indium monotelluride, two-dimensional structure, on the lattice of InSe; DFT-PBEsol; ionization energy: 4.96 eV
Ga2Sb2S3Te2Se, two-dimensional structure; AM05 (remark: doubtful); ionization energy: 4.52 eV
TiHfAs2Br2, two-dimensional structure; DFT-HSE06 (remark: doubtful); ionization energy: 5.56 eV
BiScSb2Te6, two-dimensional structure, +1.5% biaxial strain in its plane; DFT-PBE (remark: doubtful); ionization energy: 4.89 eV
WMoS4, sheet, -0.75% uniaxial strain along a shortest lattice vector; DFT-PBEsol; ionization energy: 5.85 eV
MgSnO2, two-dimensional structure; DFT-PBE (remark: doubtful); ionization energy: 3.71 eV
lead(II) oxide, two-dimensional structure, +3% uniaxial strain in its plane, at right angles to a shortest lattice vector, other dimensions held; HSE06@PBE; ionization energy: 5.34 eV
CdF2, sheet; HSE06@PBE; ionization energy: 10.34 eV
SnTiS2Se2, two-dimensional structure, on the lattice of HfSnS2Se2; DFT-r2SCAN; ionization energy: 6.38 eV
CoCl2, sheet; PW91; ionization energy: 6.28 eV
GeAsSe, two-dimensional structure; DFT-PBEsol; ionization energy: 5.68 eV
Sc2Se2Te, two-dimensional structure, +1.5% biaxial strain in its plane; BLYP (remark: doubtful); ionization energy: 5.39 eV
zirconium disulfide, two-dimensional structure; DFT-PBEsol; ionization energy: 6.84 eV
WS2, sheet, +2% biaxial strain in its plane; DFT-HSE06; ionization energy: 6.04 eV
gallium telluride, two-dimensional structure, +3% uniaxial strain in its plane, at right angles to a shortest lattice vector; PBE+D3(BJ); ionization energy: 5.27 eV
SnGeSeTe, two-dimensional structure, +1.6% uniaxial strain in its plane, at right angles to a shortest lattice vector, other dimensions held; rSCAN (remark: doubtful); ionization energy: 4.10 eV
BiSbTe3, two-dimensional structure; PBE+rVV10L; ionization energy: 5.22 eV
GeSb2Se2Te2, two-dimensional structure, +3.6% biaxial strain in its plane; rev-vdW-DF2 (remark: doubtful); ionization energy: 6.13 eV
GeBi2Se2Te2, two-dimensional structure; DFT (LDA) (remark: doubtful); ionization energy: 5.99 eV
HfZrSe4, sheet; DFT-PBE; ionization energy: 5.57 eV
hafnium diselenide, two-dimensional structure; DFT-HSE06; ionization energy: 6.10 eV
Bi2SbAsSe3Te3, two-dimensional structure, +2% biaxial strain in its plane; DFT-PBEsol (remark: doubtful); ionization energy: 5.61 eV
InSbS3, two-dimensional structure; HSE06@PBE; ionization energy: 6.42 eV
Tl4O3, sheet; DFT (LDA); ionization energy: 4.84 eV